Calculated properties

Within HSE, a •C≡Si_3 centre near the polar-face 4H-SiC/SiO2 interface (0.8 Å into the 4H-SiC from interface 2, the C face, (000-1), of 4H-SiC against SiO2, total charge +1, reaction: C-H → bare C + H in a nearby bond) (remark: one path at one site in one model; this method missed its lab check) is found to have an energy of the transition state relative to the neutral passivated site alone and a hole at the valence edge of 4H-SiC of 3.18 eV and an energy of the final state relative to the neutral passivated site alone and a hole at the valence edge of 4H-SiC of 2.36 eV.